First-principles data

## Na2AuBr in Fm-3m
r²SCAN results
elastic stiffness c44: 3.32 GPa
Poisson's ratio from the Hill-averaged bulk and shear moduli: 0.340
longitudinal wave velocity of the polycrystalline aggregate: 2.551 km s⁻¹
S-wave velocity of the polycrystalline material: 1.255 km s⁻¹
θD^el: 144.7 K

## Ca2Ru in Fm-3m
r²SCAN results
elastic stiffness c44: 10.13 GPa
Poisson's ratio from the Hill-averaged bulk and shear moduli: 0.314
longitudinal wave velocity of the polycrystalline aggregate: 4.125 km s⁻¹
S-wave velocity of the polycrystalline material: 2.149 km s⁻¹
θD^el: 239.4 K

## Ag5LaF8 in I-4m2, #119
PET-MAD-S 1.6 (machine-learned potential) results
elastic stiffness c44: 3.42 GPa
Poisson's ratio from the Hill-averaged bulk and shear moduli: 0.447
longitudinal wave velocity of the polycrystalline aggregate: 3.512 km s⁻¹
S-wave velocity of the polycrystalline material: 1.091 km s⁻¹
θD^el: 149.1 K

## ScAgSn2 in P4/mmm
PET-OMAD-S (machine-learned potential) results
elastic stiffness c44: 26.30 GPa
Poisson's ratio from the Hill-averaged bulk and shear moduli: 0.340
longitudinal wave velocity of the polycrystalline aggregate: 3.833 km s⁻¹
S-wave velocity of the polycrystalline material: 1.885 km s⁻¹
θD^el: 229.2 K

## PbSnScLiO6 in R3, #146
GGA-PBEsol results
elastic stiffness c44: 58.79 GPa
ω_max(Γ) of the simulation cell: 611.1 cm^-1
mixing energy relative to LiScPb2O6 and LiScSn2O6 in the R3 structure: 3.576 meV/atom
Poisson's ratio from the Hill-averaged bulk and shear moduli: 0.282
longitudinal wave velocity of the polycrystalline aggregate: 5.527 km s⁻¹
S-wave velocity of the polycrystalline material: 3.044 km s⁻¹

## InAuTi in F-43m, #216
LDA results
elastic stiffness c44: 52.09 GPa
Poisson's ratio from the Hill-averaged bulk and shear moduli: 0.349
longitudinal wave velocity of the polycrystalline aggregate: 4.369 km s⁻¹
S-wave velocity of the polycrystalline material: 2.105 km s⁻¹
θD^el: 260.0 K

## AlGaScN3 in P3m1, #156
PET-MAD-S 1.6 (machine-learned potential) results
elastic stiffness c44: 125.4 GPa
Poisson's ratio from the Hill-averaged bulk and shear moduli: 0.239
longitudinal wave velocity of the polycrystalline aggregate: 9.086 km s⁻¹
S-wave velocity of the polycrystalline material: 5.323 km s⁻¹
θD^el: 826.0 K

## HfIr2B2 in I4/mmm
MACE-MPA-0 (machine-learned potential) results
elastic stiffness c44: 122.3 GPa
Poisson's ratio from the Hill-averaged bulk and shear moduli: 0.299
longitudinal wave velocity of the polycrystalline aggregate: 5.191 km s⁻¹
S-wave velocity of the polycrystalline material: 2.779 km s⁻¹
θD^el: 401.0 K

## Bi3Zn4Cs in P4/mmm, #123
PET-MAD-S 1.6 (machine-learned potential) results
elastic stiffness c44: 11.30 GPa
Poisson's ratio from the Hill-averaged bulk and shear moduli: 0.296
longitudinal wave velocity of the polycrystalline aggregate: 2.295 km s⁻¹
S-wave velocity of the polycrystalline material: 1.235 km s⁻¹
θD^el: 132.5 K

## AlGa2P2As in P-3m1, #164
GFN1-xTB (tight binding) results
elastic stiffness c44: 36.56 GPa
Poisson's ratio from the Hill-averaged bulk and shear moduli: 0.320
longitudinal wave velocity of the polycrystalline aggregate: 5.162 km s⁻¹
S-wave velocity of the polycrystalline material: 2.657 km s⁻¹
θD^el: 336.2 K

## SnCa3Sr3S8 in R-3m, #166
PET-OMAD-S (machine-learned potential) results
elastic stiffness c44: 36.23 GPa
Poisson's ratio from the Hill-averaged bulk and shear moduli: 0.248
longitudinal wave velocity of the polycrystalline aggregate: 5.212 km s⁻¹
S-wave velocity of the polycrystalline material: 3.018 km s⁻¹
θD^el: 338.8 K

## TlNb2 in I4/mmm, #139
SevenNet-0 (machine-learned potential) results
elastic stiffness c44: 48.96 GPa
Poisson's ratio from the Hill-averaged bulk and shear moduli: 0.385
longitudinal wave velocity of the polycrystalline aggregate: 3.707 km s⁻¹
S-wave velocity of the polycrystalline material: 1.605 km s⁻¹
θD^el: 197.9 K

## Cu3Ag5 in P4/mmm, #123
PET-OMAD-S (machine-learned potential) results
elastic stiffness c44: 61.74 GPa
Poisson's ratio from the Hill-averaged bulk and shear moduli: 0.356
longitudinal wave velocity of the polycrystalline aggregate: 4.180 km s⁻¹
S-wave velocity of the polycrystalline material: 1.978 km s⁻¹
θD^el: 270.7 K

## In3HfY2 in P4/mmm, #123
PET-OMAD-S (machine-learned potential) results
elastic stiffness c44: 53.15 GPa
Poisson's ratio from the Hill-averaged bulk and shear moduli: 0.262
longitudinal wave velocity of the polycrystalline aggregate: 3.813 km s⁻¹
S-wave velocity of the polycrystalline material: 2.165 km s⁻¹
θD^el: 250.0 K

## Al2GeTe in I-42d, #122
PET-OMAD-S (machine-learned potential) results
elastic stiffness c44: 34.17 GPa
Poisson's ratio from the Hill-averaged bulk and shear moduli: 0.284
longitudinal wave velocity of the polycrystalline aggregate: 4.673 km s⁻¹
S-wave velocity of the polycrystalline material: 2.565 km s⁻¹
θD^el: 285.4 K

## ZrSrTeO6 in P312, #149
MACE-MPA-0 (machine-learned potential) results
elastic stiffness c44: 32.84 GPa
Poisson's ratio from the Hill-averaged bulk and shear moduli: 0.293
longitudinal wave velocity of the polycrystalline aggregate: 5.360 km s⁻¹
S-wave velocity of the polycrystalline material: 2.898 km s⁻¹
θD^el: 385.6 K

## ZnCd5S5Se in P3m1, #156
Stillinger-Weber (force field) results
elastic stiffness c44: 37.33 GPa
Poisson's ratio from the Hill-averaged bulk and shear moduli: 0.237
longitudinal wave velocity of the polycrystalline aggregate: 4.899 km s⁻¹
S-wave velocity of the polycrystalline material: 2.877 km s⁻¹
θD^el: 326.9 K

## ordered Mg0.8Cd0.2Se in R3m, #160
PET-MAD-S 1.6 (machine-learned potential) results
elastic stiffness c44: 15.38 GPa
Poisson's ratio from the Hill-averaged bulk and shear moduli: 0.338
longitudinal wave velocity of the polycrystalline aggregate: 4.353 km s⁻¹
S-wave velocity of the polycrystalline material: 2.153 km s⁻¹
θD^el: 240.2 K

## Ga4CuAu in P4/mmm, #123
PET-OMat-S (machine-learned potential) results
elastic stiffness c44: 30.92 GPa
Poisson's ratio from the Hill-averaged bulk and shear moduli: 0.361
longitudinal wave velocity of the polycrystalline aggregate: 3.584 km s⁻¹
S-wave velocity of the polycrystalline material: 1.671 km s⁻¹
θD^el: 213.2 K

## CaS2 in I4/mcm, #140
PET-OMAD-S (machine-learned potential) results
elastic stiffness c44: 36.94 GPa
Poisson's ratio from the Hill-averaged bulk and shear moduli: 0.221
longitudinal wave velocity of the polycrystalline aggregate: 6.186 km s⁻¹
S-wave velocity of the polycrystalline material: 3.701 km s⁻¹
θD^el: 448.6 K

## BiSr2Br2 in I4/mmm, #139
SevenNet-0 (machine-learned potential) results
elastic stiffness c44: 7.81 GPa
Poisson's ratio from the Hill-averaged bulk and shear moduli: 0.339
longitudinal wave velocity of the polycrystalline aggregate: 3.165 km s⁻¹
S-wave velocity of the polycrystalline material: 1.562 km s⁻¹
θD^el: 157.1 K

## CuMoTi in P4/nmm, #129
EAM (force field) results
elastic stiffness c44: 82.55 GPa
Poisson's ratio from the Hill-averaged bulk and shear moduli: 0.294
longitudinal wave velocity of the polycrystalline aggregate: 5.513 km s⁻¹
S-wave velocity of the polycrystalline material: 2.976 km s⁻¹
θD^el: 399.5 K

## ordered Sn0.375Ge0.25Si0.375 in P3m1, #156
GFN1-xTB (tight binding) results
elastic stiffness c44: 16.94 GPa
Poisson's ratio from the Hill-averaged bulk and shear moduli: 0.360
Vickers hardness (empirical model): 2.773 GPa
longitudinal wave velocity of the polycrystalline aggregate: 4.265 km s⁻¹
S-wave velocity of the polycrystalline material: 1.994 km s⁻¹
θD^el: 224.7 K

## Al3AgP2Se2 in P-4m2, #115
PET-OMAD-S (machine-learned potential) results
elastic stiffness c44: 34.63 GPa
Poisson's ratio from the Hill-averaged bulk and shear moduli: 0.319
longitudinal wave velocity of the polycrystalline aggregate: 5.325 km s⁻¹
S-wave velocity of the polycrystalline material: 2.747 km s⁻¹
θD^el: 325.8 K

## MoTi3N4 in P-6m2, #187
PET-OMAD-S (machine-learned potential) results
elastic stiffness c44: 169.7 GPa
Poisson's ratio from the Hill-averaged bulk and shear moduli: 0.209
longitudinal wave velocity of the polycrystalline aggregate: 9.177 km s⁻¹
S-wave velocity of the polycrystalline material: 5.569 km s⁻¹
θD^el: 865.5 K

## melonite (NiTe2)
PET-OMAD-S (machine-learned potential) results
elastic stiffness c44: 21.24 GPa
ω_max(Γ) of the simulation cell: 226.8 cm^-1
Poisson's ratio from the Hill-averaged bulk and shear moduli: 0.320
longitudinal wave velocity of the polycrystalline aggregate: 3.622 km s⁻¹
S-wave velocity of the polycrystalline material: 1.865 km s⁻¹
θD^el: 222.0 K

## MgRh2Li in Fm-3m, #225
HSE results
elastic stiffness c44: 59.76 GPa
Poisson's ratio from the Hill-averaged bulk and shear moduli: 0.311

## ordered Sr0.5Ca0.5AuP in P-3m1, #164
GGA-PBEsol results
elastic stiffness c44: 33.11 GPa
Poisson's ratio from the Hill-averaged bulk and shear moduli: 0.264
longitudinal wave velocity of the polycrystalline aggregate: 4.182 km s⁻¹
S-wave velocity of the polycrystalline material: 2.368 km s⁻¹
θD^el: 282.8 K

## RuScMg in P-62m, #189
GGA-PBEsol results
elastic stiffness c44: 43.49 GPa
Poisson's ratio from the Hill-averaged bulk and shear moduli: 0.363
longitudinal wave velocity of the polycrystalline aggregate: 5.168 km s⁻¹
S-wave velocity of the polycrystalline material: 2.397 km s⁻¹
θD^el: 310.2 K

## YZn3N3 in P63/mmc
SevenNet-0 (machine-learned potential) results
elastic stiffness c44: 59.36 GPa
Poisson's ratio from the Hill-averaged bulk and shear moduli: 0.305
longitudinal wave velocity of the polycrystalline aggregate: 6.020 km s⁻¹
S-wave velocity of the polycrystalline material: 3.189 km s⁻¹
θD^el: 452.7 K

## Ga2AlN2P in P3m1
PET-MAD-S 1.6 (machine-learned potential) results
elastic stiffness c44: 69.70 GPa
Poisson's ratio from the Hill-averaged bulk and shear moduli: 0.283
Vickers hardness (empirical model): 10.99 GPa
longitudinal wave velocity of the polycrystalline aggregate: 7.255 km s⁻¹
S-wave velocity of the polycrystalline material: 3.989 km s⁻¹
θD^el: 554.0 K

## RuMoTi2 in P4/mmm, #123
SevenNet-0 (machine-learned potential) results
elastic stiffness c44: 31.59 GPa
Poisson's ratio from the Hill-averaged bulk and shear moduli: 0.414
longitudinal wave velocity of the polycrystalline aggregate: 5.740 km s⁻¹
S-wave velocity of the polycrystalline material: 2.199 km s⁻¹
θD^el: 299.4 K